At the DFT-HSE06 level, Ga replacing As near the interface of Al2O3 on As-terminated GaAs(001) (6.5 Å into the GaAs from interface 2, the lower As-terminated (001) face of GaAs against Al2O3, at a site bonded to 4 Ga) (remark: one site in one model; this method missed its lab check) shows a vertical charge transition level above the GaAs VBM (charge -1 → -2) of 1.04 eV, a structural relaxation energy after vertical charging, q = -1 to q = -2 of 0.24 eV, a vertical charge transition level above the GaAs VBM (charge -2 → -1) of 0.57 eV, a structural relaxation energy after vertical charging, q = -2 to q = -1 of 0.23 eV and a mass-weighted distortion ΔQ (-1/-2) of 2.6 amu^½ Å.
According to DFT-HSE06, a near-interface V_Ga at HfO2/GaAs(110) (interface 2 (HfO2 at the lower (110) face of GaAs), 1.1 Å into GaAs, bonded to 3 As + 1 O) (remark: one site in one model; one charge is only metastable; includes a wider rearrangement of the stack; the defect moves or rebonds away from this site; not converged with the cell's size; this method missed its lab check; includes rebonding) has a vertical charge transition level above the GaAs VBM (charge -1 → -2) of 2.03 eV, a structural relaxation energy after vertical charging, q = -1 to q = -2 of 0.52 eV, a vertical charge transition level above the GaAs VBM (charge -2 → -1) of -0.18 eV, a structural relaxation energy after vertical charging, q = -2 to q = -1 of 1.69 eV and a mass-weighted distortion ΔQ (-1/-2) of 24.6 amu^½ Å.